clean rutile GeO2(110) surface, recoil ejection of Ge from the surface, kick along the outward normal to the Ge atom, which has 6 Ge-O bonds to the surface and lies 1.09 Å below the highest atom, 1.07 nm² cell at 0 K, one trajectory after a recoil of 9.053 eV, the departing fragment being the kicked atoms with any ligands that hung on them, less any that have broken away by r2SCAN molecular dynamics (remark: may be off, as the trajectory didn't conserve energy well) => kinetic energy of the departing fragment along the normal (at 10.76 fs) 6.69 eV, kinetic energy of the departing fragment along the normal (at 25.04 fs) 4.23 eV, kinetic energy of the departing fragment along the normal (at 42.11 fs) 3.16 eV, kinetic energy of the departing fragment along the normal (at 60.11 fs) 1.91 eV, kinetic energy of the departing fragment along the normal (at 87.11 fs) 0.84 eV, kinetic energy of the departing fragment along the normal (at 132.11 fs) 0.18 eV
monolayer MoS2 containing Cl_S substitutional defects at 8.6 nm⁻², recoil ejection of MoCl from the surface, E_kick = 12.84 eV away from the surface along its normal, on MoCl as a whole incl. bridging ligands, single run, 3 Mo-S, 2 Mo-Cl and 2 Cl-Mo anchoring bonds, Mo 1.97 Å below the topmost atom, 1.40 nm² cell, 0 K, fragment tracked as kicked atoms with attached ligands, dissociated ones removed by r2SCAN molecular dynamics => kinetic energy of the departing fragment along the normal (at 13.7 fs) 9.48 eV, kinetic energy of the departing fragment along the normal (at 27.91 fs) 5.45 eV, kinetic energy of the departing fragment along the normal (at 47.71 fs) 3.97 eV, kinetic energy of the departing fragment along the normal (at 68.32 fs) 3.63 eV, kinetic energy of the departing fragment along the normal (at 92.84 fs) 2.94 eV, kinetic energy of the departing fragment along the normal (at 117.77 fs) 2.18 eV
reconstructed OH-terminated amorphous InGaZnO4 surface with 0.9 HCl/nm² added, recoil ejection of InCl from the surface, 10.08 eV recoil of InCl as a whole along the outward surface normal, 5 In-O bonds to the surface, In 1.94 Å below the highest atom, 1.16 nm² cell, 0 K, single trajectory, departing fragment = kicked atoms plus any ligands still attached, minus any atoms that broke away by r2SCAN molecular dynamics (remark: may be off, as the trajectory didn't conserve energy well; a learned potential made the glass) => kinetic energy of the departing fragment along the normal (at 176.8 fs) 0.66 eV, kinetic energy of the departing fragment along the normal (at 233.8 fs) 0.66 eV, kinetic energy of the departing fragment along the normal (at 285.92 fs) 0.80 eV, kinetic energy of the departing fragment along the normal (at 342.76 fs) 0.60 eV
initially bare MgO(100), then modified (O replaced by 2 Cl: 5.7 per nm²), recoil ejection of MgCl from the surface, kick along the outward normal to the group MgCl as a whole with ligands that it shared with its neighbours, which has 5 Mg-Cl and 1 Cl-Mg bonds to the surface and whose Mg lies 1.42 Å below the highest atom, 1.41 nm² cell at 0 K, one trajectory after a recoil of 7.92 eV, the departing fragment being the kicked atoms with any ligands that hung on them, less any that have broken away by r2SCAN molecular dynamics => kinetic energy of the departing fragment along the normal (at 88.63 fs) 1.95 eV, kinetic energy of the departing fragment along the normal (at 113.99 fs) 0.82 eV, kinetic energy of the departing fragment along the normal (at 140.81 fs) 1.18 eV, kinetic energy of the departing fragment along the normal (at 170.06 fs) 0.61 eV, kinetic energy of the departing fragment along the normal (at 208.69 fs) 0.58 eV, kinetic energy of the departing fragment along the normal (at 258.55 fs) 0.36 eV
fluorinated monoclinic HfO2(001), 7.6 nm⁻² bridging F, then 0.9 nm⁻² O swapped for 2 F each, recoil ejection of HfF from the surface, E_kick = 27.05 eV away from the surface along its normal, on HfF as a whole incl. bridging ligands, single run, 5 Hf-O, 1 Hf-F and 1 F-Hf anchoring bonds, Hf 2.23 Å below the topmost atom, 1.06 nm² cell, 0 K, fragment tracked as kicked atoms with attached ligands, dissociated ones removed by r2SCAN molecular dynamics => kinetic energy of the departing fragment along the normal (at 87.99 fs) 9.71 eV, kinetic energy of the departing fragment along the normal (at 104.06 fs) 7.40 eV, kinetic energy of the departing fragment along the normal (at 124.35 fs) 5.77 eV, kinetic energy of the departing fragment along the normal (at 146.35 fs) 5.91 eV, kinetic energy of the departing fragment along the normal (at 167.07 fs) 5.14 eV, kinetic energy of the departing fragment along the normal (at 191.78 fs) 3.75 eV
reconstructed a-Al2O3 surface with OH, recoil ejection of Al(OH) from the surface, 17.14 eV recoil of Al(OH) as a whole along the outward surface normal, 3 Al-O bonds to the surface, Al 1.63 Å below the highest atom, 1.11 nm² cell, 0 K, single trajectory, departing fragment = kicked atoms plus any ligands still attached, minus any atoms that broke away by r2SCAN molecular dynamics (remark: a learned potential made the glass) => kinetic energy of the departing fragment along the normal (at 6.26 fs) 15.28 eV, kinetic energy of the departing fragment along the normal (at 12.77 fs) 12.20 eV, kinetic energy of the departing fragment along the normal (at 19.71 fs) 9.04 eV, kinetic energy of the departing fragment along the normal (at 28.73 fs) 5.65 eV, kinetic energy of the departing fragment along the normal (at 40.56 fs) 2.50 eV, kinetic energy of the departing fragment along the normal (at 58.51 fs) 1.63 eV
H-terminated Si(100)-(2×1) (initially one H per dimer atom) with 1.7 H atoms per nm² replaced by Br, recoil ejection of SiBr from the surface, kick along the outward normal to the group SiBr as a whole, which has 3 Si-Si bonds to the surface and whose Si lies 2.08 Å below the highest atom, 1.18 nm² cell at 0 K, one trajectory after a recoil of 19.06 eV, the departing fragment being the kicked atoms with any ligands that hung on them, less any that have broken away by r2SCAN molecular dynamics => kinetic energy of the departing fragment along the normal (at 72.09 fs) 9.52 eV, kinetic energy of the departing fragment along the normal (at 85.89 fs) 8.70 eV, kinetic energy of the departing fragment along the normal (at 98.18 fs) 8.12 eV